HSE06+D3(BJ)//r2SCAN+rVV10 run on single Bi adatom on hydroxylated monoclinic HfO2(-111), with 2.3 terminal OH and 2.3 bridging OH per nm², before reaction with the surface (remark: the same calculation in r2SCAN+rVV10 missed its lab check) finished: Eb = E_slab + E_atom − E_slab+atom = 0.90 eV
r2SCAN+rVV10 run on amorphous SiO₂ surface model (OH coverage = 4.1 nm⁻²), band of the rock of CH3 bonded to N (mixed with the rock of CH3 bonded to C; rock of CH2 bonded to C and N; the lower in wavenumber of 2 such; 4 modes per cell) at the reacting site before the step (O)2Hf(NEtMe)2* + H2O → (O)2Hf(NEtMe)(OH)* + HNEtMe (earlier: Hf(NEtMe)4 binds at O-H and loses NEtMe as HNEtMe, then the grafted group loses NEtMe as HNEtMe to another O-H), simulation cell of 1.5 nm² (remark: such values missed their lab check in r2SCAN+rVV10; one small patch, and a learned potential made the glass) finished: lowest harmonic frequency in the band = 1103 cm-1, harmonic vibrational frequency of the band's highest mode = 1161 cm-1, harmonic vibrational wavenumber for light polarised along the surface normal = 1132 cm-1, infrared absorption wavenumber (harmonic approx., in-plane field) = 1143 cm-1
DFT (r2SCAN) run on amorphous In-Ga-Zn-O (In:Ga:Zn = 2:1:2), O atom (bonded to 2 Ga and 1 Zn; 2.69 Å from the defect) at an O vacancy holding two H (charge 0; as two H on metals; the missing O was bonded to 1 In, 1 Ga and 1 Zn; nearest metals Ga at 1.7 Å, Zn at 2.1 Å, In at 2.2 Å, Zn at 3.4 Å and Ga at 3.5 Å) (remark: not checked against measurements; a learned potential made the glass; with the core hole its sign may differ) finished: O 1s binding energy shift in the initial-state approximation, relative to the O mean in the pristine film = 0.56 eV, O 1s binding energy shift in the initial-state approximation, relative to the same atom without the defect = 0.16 eV
r2SCAN+rVV10 run on initially bare Ir(100), after adsorbing 0.9 I per nm², 1.18 nm² cell (remark: from a provisional projection) finished: mean ICOHP for I-Ir pairs where the added I binds to 4 Ir = -1.69 eV, average I–Ir ICOBI of added I atoms coordinated to 4 Ir = 0.28
DFT-PBEsol run on ZnTe (F-43m, #216), tellurium-site carbon, defect charge of -2 finished: separation between the carbon atom and each of its 4 nearest zinc atoms = 1.97 angstrom, harmonic carbon–zinc stretch constant for the 4 closest zinc atoms = 8.7 eV/Å²
DFT (r2SCAN) run on O interstitial in low-density amorphous InGaZnO₄ (5.53 g/cm³), charge 0, as a peroxide ion, with O bonded to Zn at 2.00 Å, In at 2.16 Å, and O bonded to Zn at 2.06 Å, Zn at 2.11 Å, In at 2.28 Å (remark: a learned potential made the glass) finished: r(O–O) = 1.486 angstrom, highest local vibrational mode frequency of the defect (harmonic, frozen host) = 881 cm-1, mean atoms-in-molecules (AIM) charge of that oxygen = -0.70 e
hybrid DFT (HSE06) run on θ-Al₂O₃, complex of oxygen-site nitrogen and oxygen-site nitrogen, charge -1, spin 1/2, on the O site with 3 Al at a mean 1.79 Å and the O site with 3 Al at a mean 1.79 Å, about C2h symmetry, nucleus: O with 3 Al at 1.74 to 1.87 Å, 2.94 Å from the atom with the most spin, mean of 4 alike (remark: this charge is never the stable one) finished: a_iso(¹⁷O) = 0.82 MHz, ¹⁷O anisotropic hfi parameter (A∥ − a)/2 = -0.14 MHz, ¹⁷O NQCC = 3.91 MHz, asymmetry parameter η = 0.43, net unpaired spin inside the atomic Voronoi polyhedron = -0.001 electrons
hybrid DFT (HSE06) run on cubic Y₂O₃ (Ia-3, #206), complex of yttrium-site germanium and an yttrium-site vacancy, charge -1, spin 1/2, on the Y site with 6 O at a mean 2.28 Å and the Y site with 6 O at a mean 2.28 Å, about C1 symmetry, nucleus: Ge with 4 O at 1.76 to 1.81 Å, part of the defect, 2.85 Å from the atom with the most spin (remark: this charge is never the stable one; the isotropic part lacks core polarization) finished: a_iso(⁷³Ge) = 1.74 MHz, ⁷³Ge anisotropic hf coupling A_aniso (A∥ = A_iso + 2A_aniso) = 0.07 MHz
r2SCAN+rVV10 run on tetragonal (P4mm) PbZr₀.₅Ti₀.₅O₃(001) sandwiched between short-circuited Pt(001) electrodes, 16 cation planes thick, ending in (Zr,Ti)O2 below and PbO above, ordered alloy, fcc Pt strained to fit the film, abrupt single-domain model, polarized toward the top interface, at the interface that the polarization points toward (remark: not checked against measurements) finished: areal number density of film Pb to electrode Pt contacts = 6.3 per nm², minimum Pb(film)–Pt(electrode) interatomic distance d_min = 2.66 angstrom, mean separation of film Pb and electrode Pt atoms in contact across the interface = 2.66 angstrom
DFT (r2SCAN) run on Hf_i in amorphous Ru₅₀Ti₅₀, seeded in the largest open-volume sites and relaxed, site-averaged (remark: a learned potential made the glass) finished: Bader charge of Hf at rest = 1.24 e, Bader volume of Hf at rest = 14.5 Å^3, Hf magmom, relaxed site = 0 Bohr magnetons, dNN of Hf at its relaxed site = 2.61 angstrom
DD-PBE0 on HSE06 geometries run on 4H-SiC, complex of carbon-site boron and silicon-site beryllium, 4H polytype, charge -2, spin 1/2, on the hexagonal site of Si and the quasi-cubic site of C, about Cs symmetry, nucleus: Be with 3 C at 1.85 Å and 1 B at 2.12 Å, part of the defect, 2.12 Å from the atom with the most spin finished: ⁹Be Fermi contact parameter = -6.33 MHz, ⁹Be anisotropic hyperfine parameter b (A∥ = a + 2b) = -3.32 MHz, beryllium-9 nuclear quadrupole coupling constant (NQCC) = 1.08 MHz, net unpaired spin inside the atomic Voronoi polyhedron = 0.164 electrons
LAK on r2SCAN geometries run on amorphous ternary oxide containing indium and zinc in a mole ratio of 2 to 1, O atom (of a hydroxyl; neighbours Zn at 2.05 Å (which has 4 O), In at 2.13 Å (6 O), In at 2.26 Å (5 O); H at 0.983 Å; 0.98 Å from the defect) at interstitial H (charge -1; as a hydroxyl; nearest metals In at 2.4 Å, In at 2.5 Å, Zn at 2.6 Å, In at 2.7 Å and In at 2.8 Å) (remark: such values missed their lab check; a learned potential made the glass; it may ionize in a larger cell; metals trap two of the electrons, and in HSE06 such forms are almost never as stable as charge +1; includes a lasting rearrangement of the glass) finished: ¹⁷O quadrupole coupling constant (C_Q) = -5.09 MHz, electric field gradient asymmetry parameter = 0.14
DFT-PBEsol run on Ru (P6₃/mmc, #194), atomic bromine adsorbed on the (0001) surface, unreconstructed vicinal (01-19) surface, close-packed A-type step (square microfacet), alternating A and B steps, average terrace width 10.5 Å, one Br per 8.1 Å of step length, Br at a step site bound to 2 step-edge Ru finished: vertical position with respect to the bulk-terminated step edge (positive upward) = 1.72 angstrom, lateral distance from the unrelaxed step edge (positive towards the lower terrace) = 0.96 angstrom, shortest bromine-ruthenium distance = 2.48 angstrom
transition-state theory on r2SCAN+rVV10 run on amorphous Si4O5N2, reaction Si-O + HCl → Si-Cl + H-O of one molecule with one Si-O bond, at one 1.62 Å bond picked as typical, with the attacked Si bonded to 3 O and 1 N, and the leaving O to 2 Si at an angle of 124° to the bond (remark: not checked against measurements; a learned potential made the glass; may be several orders of magnitude too high; the attacked bond doesn't fully break; no tunnelling or back reaction) finished: log10 of the first-order rate constant in s⁻¹ at 25 °C for a molecule adjacent to the bond = -18.8, log10(r/s⁻¹) for the per-bond rate r at 25 °C and an equilibrium gas pressure of 1 bar = -25.2
r2SCAN+rVV10 run on NiSi(010) (clean surface, Pnma indexing, b = shortest axis), surface Si atom (bonded to 4 Ni and Si, and to Hf and I of the adsorbate; 0.1 Å below the adsorbate-free surface's top heavy atom) beside intact adsorbed HfI4, adsorption density 0.89 nm⁻² (remark: the thin slab distorts; the surface is metastable, as it has a lower form; partly dissociated, with a bond stretched by over 18%; at best metastable, as a reacted form is lower) finished: shortest Si–Ni bond = 2.23 angstrom, longest Si-Ni bond distance = 2.39 angstrom, bond distance R(Si–Si) = 2.56 angstrom, r(Si_surf–Hf_ads) = 2.67 angstrom, r(Si_surf–I_ads) = 2.76 angstrom
DFT (r2SCAN) run on Pd₂Si (P-62m, #189), migration of the indium interstitial finished: Q_Bader(In), lowest-energy state = 0.68 e, m_In, lowest-energy state = 0 Bohr magnetons, defect relaxation volume in the ground state = 23.8 Å^3, shortest In-Pd distance in the lowest-energy state = 2.56 angstrom, shortest In-Si distance in the lowest-energy state = 2.86 angstrom
HSEsol run on rhombohedral LaAlO3 (R-3c), Ca on La's site next to Ca on La's site, in its lowest form at each charge (remark: rough, as the host's stress is far from linear; the supercell may bias an open shell's anisotropy; not checked against measurements) finished: minimum principal component of the elastic dipole tensor, charge state +1, Fermi level at the valence band maximum (positive for expansion) = -11.5 eV, elastic dipole P_mid (intermediate eigenvalue, positive for outward expansion of the crystal), charge +1, EF = VBM = -3.9 eV, largest principal value of the elastic dipole tensor in charge state +1 with the Fermi level at the VBM (positive for lattice expansion) = 2.5 eV
rev-vdW-DF2 run on CH3CHI adsorbed on Rh(111) precovered with 1.9 (EtCp) per nm², 1.57 nm² cell (remark: this method missed its lab check on clean surfaces) finished: energy of formation from CH₄(g), HI(g) and H₂(g) = 0.95 eV
r2SCAN with a full core hole run on amorphous In-Zn oxide (In:Zn = 5:1), O atom (of a hydroxyl; neighbours In at 2.26 Å (which has 6 O), In at 2.30 Å (5 O), In at 2.33 Å (6 O); H at 1.007 Å; 1.01 Å from the defect) at interstitial H (charge +1; as a hydroxyl; nearest metals In at 2.6 Å, In at 2.7 Å, In at 2.8 Å, In at 2.9 Å and In at 3.0 Å), 1 eV broadening, energy scale calibrated to ZnO's measured peak (remark: not checked against measurements; a learned potential made the glass) finished: O K-edge XAS peak cross-section (1st of 3 peaks) = 0.85 Mb, maximum cross-section σ_max of O K-edge absorption peak 2 of 3 = 1.25 Mb, O K-edge NEXAFS cross section at the 3rd of 3 maxima = 0.35 Mb
r2SCAN ΔSCF on r2SCAN+rVV10 geometries run on clean Cu(111) surface, C atom (bonded to O and 2 Co; one of 2 alike) of intact adsorbed Co2(CO)8, adsorption density 1.14 nm⁻² (remark: its lab check passed, but had no case like this; at best metastable, as a reacted form is lower) finished: BE(C 1s) relative to the Fermi edge with single-line experimental calibration = 285.91 eV
RPBE on r2SCAN geometries run on Si(100)-(2×1) surface with all dimers doubly occupied by Cl (one per dimer atom), recoil ejection of SiCl from the surface, kick 50° from the outward normal at a random open azimuth to the whole SiCl group, which has 3 Si-Si bonds to the surface and whose Si lies 1.94 Å below the highest atom, 1.18 nm² cell at 0 K (remark: the same calculation in r2SCAN missed its lab check on differences between elements' cohesive energies) finished: frozen-fragment dissociation energy for loss of neutral SiCl = 5.38 eV
hybrid DFT (HSE06) run on monoclinic ZrO₂ (P2₁/c, #14), complex of oxygen-site carbon and zirconium-site scandium, charge +1, spin 1, on the O site with 3 Zr at a mean 2.09 Å, about C1 symmetry, nucleus: Zr with 6 O at 2.04 to 2.33 Å and 1 C at 2.46 Å, 2.46 Å from the atom with the most spin finished: net unpaired spin inside the atomic Voronoi polyhedron = 0.090 electrons, spin-up minus spin-down s occupation in the atom's PAW sphere = 0.013 electrons, l = 1 component of the spin population in the atom's PAW sphere = 0.005 electrons, d contribution to the site's PAW-sphere spin magnetisation = 0.050 electrons, f component of the site's PAW-sphere spin magnetisation = 0.002 electrons
r2SCAN+rVV10 run on bare Mo(110), band of the scissor of CH2 bonded to three Mo (one mode per cell) at the reacting site after the step Me* → CH2* + H* (earlier: Me is adsorbed alone), 1.1 nm² cell (remark: such values missed their lab check in r2SCAN+rVV10; the product may have lower forms) finished: harmonic normal-mode frequency = 1408 cm-1, harmonic frequency with H replaced by D = 1020 cm-1
rev-vdW-DF2//r2SCAN+rVV10 run on ScF3(100) at its fivefold site, reaction Sc(NMe3)* + NMe3(g) → Sc(NMe3)2* at a top Sc atom (originally bonded to 5 F), 1.62 nm² cell (remark: not checked against measurements; a state may be metastable; includes a rearrangement of the surface) finished: reaction energy of ligand uptake = 0.71 eV
harmonic transition-state theory on rev-vdW-DF2 run on reaction Al(CH3CH(CH2)CH3)2(dmap)* → Al(CH3CH(CH2)CH3)2* + dmap* on Al-terminated Ni2Al3(10-11), dmap: 1-dimethylamino-2-propoxide (remark: this method missed its lab check on barriers) finished: 200 °C forward rate constant, log10(k/s⁻¹) = 6.7, 300 °C forward rate constant, log10(k/s⁻¹) = 7.9, 400 °C forward rate constant, log10(k/s⁻¹) = 8.7, log10(k_rev/s⁻¹) at 300 °C, per site at unit coverages = 4.3, log10 of the fraction of gas-phase collisions with the surface that lead to reaction at 300 °C = 0.0
HSE06 on r2SCAN geometries run on Cd-doped 4H-SiC (P6₃mc, 1.3×10²¹ cm⁻³, 2.78% of Si sites substituted), ordered neutral h-site dopants, 4 C neighbors, undoped-host lattice (r2SCAN), site sym. 3m, w/o SOC (remark: not checked against measurements; another form is close in energy, and other methods may prefer it) finished: energy shift of the lowest minority-spin split CBM level relative to the undoped host = 0.060 eV, spectral weight of the lowest level of the split conduction band edge (minority spin) = 66 %, energy shift on doping of the second-lowest component of the split conduction band minimum in the minority-spin channel = 0.355 eV, minority-spin spectral weight of the second-lowest CBM sublevel = 29 %
r2SCAN+rVV10 run on Al₂Te₃ (monolayer, structure type α-In₂Se₃), in a form with sixfold metals and the middle anion off-centre, on its own relaxed lattice (remark: not checked against measurements) finished: relative energy with respect to the polar structure = 101.24 meV per 5-atom cell
r2SCAN+rVV10 run on a free-standing (111) film of 5 cation layers cut from cubic (fluorite, Fm-3m) CeO2, with 3 NH3 taken up on each face per 51 Å² cell (remark: not checked against measurements) finished: ECN of cation layer 1 from each surface, averaged over the two sides = 7.3, ECN of cation layer 2 from each surface, averaged over the two sides = 8.0, ECN of cation layer 3 from each surface, averaged over the two sides = 8.0
DFT (r2SCAN) run on polar orthorhombic (Pca21) Hf0.5Zr0.5O2 with Zn on 6.25% of the cation sites and W on 6.25% of the cation sites, stress-free, one quasi-random Hf14Zr14Zn2W2O64 cell, single domain, axis 1 the long one and 3 along the polarization as counted from fluorite (remark: not checked against measurements) finished: elastic constant C11 = 302 GPa, elastic constant C22 = 371 GPa, elastic constant C33 = 370 GPa, elastic constant C23 = 122 GPa, elastic constant C13 = 86 GPa, elastic constant C12 = 115 GPa
rev-vdW-DF2 run on Rh(CH₂CHCH₂)(CO)₂* → Rh(CH₂CHCH)(CO)₂* + H* on Al/Rh-terminated RhAl(110) with 2.0 preadsorbed CH₃CH(CH₂)CH₃ per nm², A = 1.01 nm² (remark: this method missed its lab check on clean surfaces' barriers; the layer rearranges into a higher form than its reference, and a lower one may exist; the barrier may be too high, as the path starts above the reactants' lowest state) finished: activation barrier relative to the adsorbed reactant = 0.96 eV
r2SCAN+rVV10 run on SiH(NMe2)3 adsorbed on hydroxylated bixbyite In2O3(111), with 3.4 bridging OH per nm², molecularly adsorbed at 0.56 per nm² (remark: at best metastable, as a reacted form is lower in r2SCAN+rVV10) finished: E_def(surface) = 0.10 eV, energy cost of distorting the adsorbate from its free geometry to its adsorbed geometry = 0.34 eV, interaction energy between the distorted adsorbate and distorted surface = -1.66 eV, non-local van der Waals contribution to the adsorption energy = -0.60 eV
DFT (r2SCAN) run on amorphous ternary oxide containing indium and gallium in a mole ratio of 1 to 5, Ga atom (bonded to 4 O at 1.83 to 1.92 Å), no defects, quench #4 (remark: such values missed their lab check; a learned potential made the glass) finished: ⁷¹Ga NMR quadrupolar coupling parameter C_Q = 27.0 MHz, electric field gradient asymmetry parameter = 0.43